DFT results

HfGeO4 (hafnium germanate) (Cmmm) by MACE-MPA-0+D3(BJ) (machine-learned potential) -> E_f -2.8 eV atom⁻¹
B2CaI8 (P-3m1) by PBE+D3(BJ) -> electron band mass 0.38 mₑ